Calculations on monoclinic ordered Sc2Se0.5S1.5Te (space group Cm, no. 8) with rVV10 yield a formation energy of -1.64 eV per atom.